With DFT-r2SCAN, we obtain for crystalline MgTi on amorphous Al2O3 (remark: a learned potential made the glass; this method failed its lab check) an effective work function of 3.382 eV.

Calculations on the Sc-terminated ScB2 (11−21)–Ca (111) interface with r2SCAN+rVV10 yield a work of separation of 1.48 J/m², a work of adhesion (at most twice the metal's surface energy) of 1.12 J/m², a contact angle of 0 degrees and a spacing of 2.10 Å.

Calculations on I41/amd WB(001) on Pnma Li3PO4(100) with r2SCAN+rVV10 with HSE06 band edges (remark: this method failed a lab check: a barrier's change between two metals on one substrate) yield an electron barrier of 3.34 eV and a hole barrier of 4.62 eV.

With r2SCAN+rVV10 with HSE06 band edges, we obtain for a film of P212121 As2O5 (100) on F-43m AlP (100) a valence offset (film less substrate) of -3.43 eV and a conduction offset (film less substrate) of -1.90 eV.